crystal, space group, system, method, result
PbSi2Ge3, Cm, +0.75% biaxial strain in the (100) plane, PBEsol, lattice parameter a 17.85 Å; b-axis lattice constant 4.084 Å; c-axis length 8.287 Å; D_calc 5.448 g/cm³; average nearest-neighbor distance 2.450 Å; shortest center-to-vertex distance in the Pb coordination polyhedron 2.636 Å
ordered SnS0.5Se1.5, "C2/m, #12", +1% biaxial strain in the (100) plane, PBE+D3(BJ), lattice parameter a 24.50 Å; b-axis lattice constant 3.839 Å; c-axis length 6.640 Å; D_calc 5.593 g/cm³; average nearest-neighbor distance 2.689 Å; shortest center-to-vertex distance in the Se coordination polyhedron 2.724 Å
NaV6CuO12, "P2, #3", -, PBE+U, lattice parameter a 5.078 Å; b-axis lattice constant 9.216 Å; c-axis length 6.062 Å; lattice parameter β (conventional cell) 111.6 °
Li2I3, "R-3c, #167", -, PBEsol, lattice parameter a 7.411 Å; c-axis length 18.15 Å; D_calc 4.554 g/cm³; average nearest-neighbor distance 2.834 Å